DFT-r2SCAN gives Fe8C in I4/mmm, #139 a total magnetic moment per atom of 2.24 μ_B/atom.

r²SCAN+rVV10 gives Mo12NiSi3 in Pmmm, #47 a total magnetic moment per atom of 0.00 μ_B/atom.

As measured, Tm (P63/mmc) has a saturation moment per atom of 7.12 μB (observed saturation moment). r²SCAN+rVV10 gives hcp thulium (remark: 4f moments left out) a total magnetic moment per atom of 0.58 μ_B/atom.

DFT-r2SCAN gives Ti3TaAl2C2 in P3m1, #156 a total magnetic moment per atom of 0.00 μ_B/atom.